PET-MAD-S 1.6 (machine-learned potential) predicts that SnSiC2 (space group P3m1, trigonal) (P3m1-type order, 12% pairs of dissimilar atoms) has an enthalpy of formation of 0.38 eV/atom.
SevenNet-l3i5 (machine-learned potential) gives Ta4C5 (space group I4/m, tetragonal) (+1% equibiaxial strain in (001)) a V/N of 12.4 Å³/atom.